{"formula": "trigonal ordered Mo0.5W0.5Se2", "sg": "No. 164", "case": "uniaxial [11-20] strain of +1.2%", "xc": "GFN1-xTB (tight binding)", "volume [Å³/atom]": 19.5}
{"formula": "trigonal ordered SnS0.25Se1.75", "sg": "No. 156", "xc": "optB88-vdW", "remark": "doubtful", "density of states within about 0.4 eV of the Fermi level [states/eV per atom]": 0.455}
{"formula": "Sn4ZrSe10", "sg": "P-3m1", "xc": "r2SCAN+rVV10", "hole mass (harmonic mean over directions) [m_e]": 0.503}
{"formula": "rhombohedral aluminium carbide", "sg": "No. 166", "xc": "DFT (PBEsol)", "hole mass (harmonic mean over directions) [m_e]": 0.738}
{"formula": "SnAl2", "sg": "P-3m1", "xc": "DFT (PBEsol)", "volume [Å³/atom]": 20.5}
{"formula": "rhombohedral ZnPtAs2", "sg": "No. 160", "xc": "DFT (PBEsol)", "density of states within about 0.2 eV of the Fermi level [states/eV per atom]": 0.497, "mean Fermi velocity [10⁵ m/s]": 6.040}
{"formula": "monoclinic ordered NbAs0.5P0.5", "sg": "No. 8", "case": "uniaxial [100] strain of -1.6%", "xc": "DFT (PBE)", "volume [Å³/atom]": 16.7}
{"formula": "HfSe2", "sg": "P21/c", "xc": "DFT (PBE)", "remark": "doubtful", "mean electronic relative permittivity": 13.41, "long-wavelength refractive index (mean over directions)": 3.662, "lab value": "HfSe2 (P-3m1): electronic permittivity = 8.05 (in the basal plane, infrared reflectivity), refractive index = 2.84"}